formula	symmetry	case	functional	remark	enthalpy of formation [eV per atom]
BiBa$_{4}$Sb	P4/mmm, #123	2/2 superlattice	PET-OMAD-S (machine-learned potential)	-	-0.83
Co$_{2}$LaGe$_{2}$	I4/mmm, #139	-	DFT-LDA	doubtful: it includes the strain energy of another functional's geometry	-0.63
Au$_{3}$RbPBr	P3m1, #156	-	SevenNet-l3i5 (machine-learned potential)	-	-0.38
PbCdCs$_{2}$Cl$_{6}$	Fm$\bar{3}$m, #225	-	GGA-PBE	doubtful: it includes the strain energy of another functional's geometry	-1.66
NbTaCTe	Imm2, #44	-	r²SCAN	-	-0.06
In2MnAlO6	P-6m2	1 + 1 superlattice	r²SCAN	doubtful: it includes the strain energy of another functional's geometry	-2.27
MoTaTi	Imma, #74	-	PET-OMAD-S (machine-learned potential)	-	-0.04
YMnCo	Imma	-	GGA-PBE	doubtful: it includes the strain energy of another functional's geometry	-0.06
CuAu-ordered In$_{0.5}$Ga$_{0.5}$Sb	-	-	revPBE+D3(BJ)	doubtful: it includes the strain energy of another functional's geometry	-0.03
SnTa$_{2}$SiC$_{4}$	P3m1, #156	1/1 superlattice	GGA-PBEsol	-	0.36
TaLiNCl	P$\bar{6}$m2, #187	-	r2SCAN+rVV10	doubtful: it includes the strain energy of another functional's geometry	-1.02
NiCo$_{2}$Mn	P3m1, #156	-	GGA-PBEsol	-	0.02
ordered Mg$_{0.5}$Cd$_{0.5}$Te	P$\bar{4}$m2, #115	-	rSCAN	doubtful: it includes the strain energy of another functional's geometry	-0.80
Co2Pt3PdNi2	Pmm2	-	SevenNet-0 (machine-learned potential)	-	-0.02
NbYBe$_{2}$SiGe	P3m1, #156	1/1 superlattice	optB88-vdW	doubtful: it includes the strain energy of another functional's geometry	-0.49
ordered Zn$_{0.5}$Cd$_{0.5}$O	P4/mmm, #123	-	SevenNet-0 (machine-learned potential)	-	-1.10